DFT results

[DFT (PBE)] Ba3Mg2Ta3Sb10 (Amm2, no. 38): energy of formation = -0.1 eV per atom